DFT results

r2SCAN+SOC run on Sc4STe5 (P-1, No. 2), Se incorporated on the Te sublattice (site 1 of 3), 1 out of 15 finished: DOS within ~0.4 eV of EF = 0.200 states/eV per atom
vdW-DF3-opt1 run on Hf5Si3 (P63/mcm, No. 193), Sn incorporated on the Si sublattice, 1 out of 18 finished: DOS within ~0.4 eV of EF = 0.503 states/eV per atom